{"formula": "gaseous ZrH3", "case": "name: zirconium trihydride", "xc": "ωB97X-D3(BJ)", "distance from central Zr to ligand H [Å]": 1.867, "H–Zr–H interatomic angle [degrees]": 118}
{"formula": "gaseous ZrHCl⁺", "case": "doublet, cation of: chlorohydridozirconium", "xc": "ωB97X-D3(BJ)", "Zr–H separation [Å]": 1.797, "Zr–Cl separation [Å]": 2.234, "bond angle ∠(Cl–Zr–H) [degrees]": 104}